ωB97M-V/SMD//B3LYP-D4 gives the aqueous cleavage of the Si-Si bond of Si(OH)3-SiH3 (a cluster model of silicon) by OH⁻ (3 further explicit waters, etchant at 1 mol/L, associative path) (remark: this method missed its lab check) a G_rel of the product complex (25 °C, reference: infinitely separated reactants) of -123.1 kJ mol⁻¹.

r2SCAN+rVV10 gives single Ru atom on freestanding graphene with a H-terminated four-atom hole (one C and its three neighbours), one H on each of 6 rim atoms (remark: this method missed its lab check; a lower state that displaces an atom of the sheet isn't counted) a maximum binding energy over all sites, relative to the free atom (positive = bound) of 2.76 eV, a formation energy at the most stable site, referenced to bulk Ru of 3.91 eV and an energy at the most stable site relative to an adatom on the pristine sheet of -1.32 eV.

DFT-r2SCAN predicts that F at the coincidence interface of Rh(111) with Ti-terminated TiN(111) (substituting on the most compressed Rh site, one solute atom per 1.00 nm², matched at 16:13 surface cells, rotated by 13.9°, TiN strained by -0.4% and -0.4%) (remark: not checked against measurements; an idealized interface, with no sites tried inside the TiN) has a solute binding energy relative to a substitutional site in bulk Rh, negative if bound of -0.64 eV.

PW6B95-D3(BJ)//ωB97X-D3(BJ) gives an intermediate in the gas-phase ligand-exchange reaction MoO2Cl2 + BH3 → MoH(O)2Cl + BH2Cl (singlet, whose only reacting bonds are the old Mo-Cl and the new Mo-H, off the path) (remark: not checked against measurements) an enthalpy relative to the separated reactants at 298 K of -80.1 kJ mol⁻¹.

RPBE on r2SCAN geometries gives substitutional platinum on an tantalum site in a-TaN (average over sites) (remark: not checked against measurements; a learned potential made the glass; some hops differ from the host atom's; some hops don't start from their lowest state; sites were chosen for an easy hop of the host's atom) a binding energy to a neighboring Ta vacancy (positive = attractive) of 0.36 eV and an activation energy of the vacancy hop relative to that of Ta itself (difference in barriers minus vacancy binding) of -1.18 eV.

r2SCAN molecular dynamics gives one impact of a neutral 8 eV He atom on pristine W(100) (normal incidence, impact parameters 1.41 and 1.74 Å to two top-layer W atoms, slab at 0 K, depth measured from the topmost host atom, positive inward) (remark: one trajectory, not a mean) an instantaneous penetration depth of the projectile at 0.7 fs of -3.22 Å, an instantaneous penetration depth of the projectile at 4 fs of -2.57 Å, an instantaneous penetration depth of the projectile at 7.3 fs of -1.92 Å, an instantaneous penetration depth of the projectile at 10.8 fs of -1.27 Å, an instantaneous penetration depth of the projectile at 14.6 fs of -0.64 Å and an instantaneous penetration depth of the projectile at 19.7 fs of -0.07 Å.

harmonic transition-state theory on rev-vdW-DF2 gives the reaction SiClN(CH3)2* → SiN(CH3)2* + Cl* on Ru/Si-terminated CsCl-type RuSi(110) (remark: this method missed its lab check on barriers) a log10 k_fwd (s⁻¹) at 200 °C of 6.0, a log10 k_fwd (s⁻¹) at 300 °C of 7.5, a log10 k_fwd (s⁻¹) at 400 °C of 8.5 and a log10 of the site-normalized backward rate constant in s⁻¹ at unit coverages, 300 °C of 10.5.

LAK on r2SCAN geometries gives a Ga atom (neighbours O at 1.86, 1.87, 1.94, 1.95 and 2.21 Å; nearest metal Ga at 2.73 Å; 2.01 Å from the defect) at an O vacancy holding one H (charge 0; as H on metal; the missing O was bonded to 2 Ga and 1 Zn; nearest metals Ga at 1.9 Å, Ga at 2.0 Å, Zn at 2.1 Å, Ga at 2.6 Å and Zn at 3.1 Å) in amorphous GaZnO_x (Ga/Zn = 2/1) (remark: a learned potential made the glass; this form is never the stable one in HSE06) an atomic s spin population ρs in the PAW sphere of 0.005 electrons, an on-site p spin magnetisation within the PAW radius of 0.004 electrons and a net spin of d character in the atom's projector augmented-wave sphere of 0.001 electrons.

harmonic transition-state theory on r2SCAN+rVV10//rev-vdW-DF2 gives MoOF* → MoF* + O* on Mo(110) precovered with 6.2 O/nm² (supercell area of 1.12 nm²) (remark: the same calculation in rev-vdW-DF2 missed its lab check on clean surfaces' barriers; the layer rearranges into a higher form than its reference, and a lower one may exist; may be too fast, as any rise to the separated fragments isn't counted) a log10 k_fwd (s⁻¹) at 200 °C of 5.9, a log10 k_fwd (s⁻¹) at 300 °C of 7.1 and a log10 k_fwd (s⁻¹) at 400 °C of 8.0.

scalar-relativistic Hartree-Fock gives the Hg–Tl pair (neutral atoms, isolated) (ΔE = E_pair − ΣE_atom, lowest electronic state identified) (remark: not checked against measurements; lacks spin-orbit coupling, which matters here) a two-body interaction energy at 1.2 Å separation of 177.1 eV, a two-body interaction energy at 1.3 Å separation of 117.8 eV, a two-body interaction energy at 1.4 Å separation of 77.98 eV, a two-body interaction energy at 1.5 Å separation of 51.85 eV, a two-body interaction energy at 1.6 Å separation of 34.73 eV and a two-body interaction energy at 1.8 Å separation of 15.69 eV.

DFT-r2SCAN predicts that an O vacancy (VO) in monoclinic HfO2 in P2_1/c (3-fold Hf-coordinated O site, mean distance 2.08 Å, total magnetic moment 1 μB for q = +1 and 0 μB for q = 0, metastable configuration for q = 0) (remark: the host also self-traps holes; such energies were too low in their lab check) has a vertical photoluminescence energy for hole capture at charge 0 of 2.38 eV and an optical ionization energy (vertical) for hole detrapping from charge +1 of 4.30 eV.

HSE06 on r2SCAN geometries predicts that a Zn atom (bonded to 4 O; 2.85 Å from the defect) at interstitial H (charge -1; as H on metal; nearest metals Zn at 1.6 Å, Zn at 1.9 Å, In at 2.7 Å, Zn at 2.9 Å and Zn at 2.9 Å) in amorphous InZnO_x (In/Zn = 1/3) (remark: such values missed their lab check; a learned potential made the glass; usually not the lowest form at this charge; includes a lasting rearrangement of the glass) has a ⁶⁷Zn C_Q of 25.0 MHz.